Calculated properties

Q: What does PET-MAD-S 1.6 (machine-learned potential) give for Na$_{2}$PbSiSe$_{4}$ (I$\bar{4}$2m)?
A: The lowest Γ-point phonon frequency excluding acoustic modes (imaginary reported as negative) is 27.29 cm^-1.

Q: What does r2SCAN give for Au$_{2}$InSn (Pm) (Pm chemical order, 0% hetero-pairs)?
A: The mean atomic volume is 23.1 A^3/atom.